At the DFT (PBE) level, Cs₂SnBr₂I₄ (Imm2) (+1.6% uniaxial strain along [001]) shows a longest distance from Cs to its first shell of neighbours of 4.271 Å and a mean transverse strain of -0.449 %.
At the DFT (PBEsol) level, CsSnBr2I (Amm2) (+1% uniaxial strain along [001]) shows a longest distance from Cs to its first shell of neighbours of 4.233 Å and a mean transverse strain of -0.335 %.
At the DFT (PBE) level, CsPd₂F₅ (Imma) (+1.5% biaxial strain in the (001) plane) shows a longest distance from Cs to its first shell of neighbours of 3.325 Å and a strain normal to the (001) plane of -1.487 %.
At the r2SCAN meta-GGA level, CsCu₂Cl₃ (Cmcm) (+0.8% biaxial strain in the (001) plane) shows a longest distance from Cs to its first shell of neighbours of 3.624 Å and a strain normal to the (001) plane of -0.641 %.
According to r2SCAN meta-GGA, CsCu₂Br₃ (Cmcm) (+1% uniaxial strain along [010]) has a longest distance from Cs to its first shell of neighbours of 3.845 Å and a mean transverse strain of -0.239 %.
According to DFT (PBEsol), Cs₂MnS₂ (Ibam) (+0.75% uniaxial strain along [001]) has a longest distance from Cs to its first shell of neighbours of 3.995 Å and a mean transverse strain of -0.197 %.
At the DFT (PBE) level, CsRbCl8 (Pc) shows a longest distance from Cs to its first shell of neighbours of 4.382 Å.
According to DFT (PBEsol), CsCNS (Pnma) has a longest distance from Cs to its first shell of neighbours of 3.352 Å.
At the DFT (PBE) level, CsCdClI₂ (Pmmm) (+0.5% biaxial strain in the (010) plane) shows a longest distance from Cs to its first shell of neighbours of 4.509 Å and a strain normal to the (010) plane of -0.281 %.
At the DFT (PBEsol) level, caesium tetrachloromercurate (P2₁) (+1.6% biaxial strain in the (010) plane) shows a longest distance from Cs to its first shell of neighbours of 4.340 Å and a strain normal to the (010) plane of -1.018 %.
At the DFT (PBE) level, Cs2Au2Br5Cl (Fmm2) shows a longest distance from Cs to its first shell of neighbours of 4.090 Å.
At the DFT-LDA level, Cs₂PbZnBr₆ (Pmm2) (at 3 GPa) shows a longest distance from Cs to its first shell of neighbours of 3.999 Å and a change in volume of -9.493 %.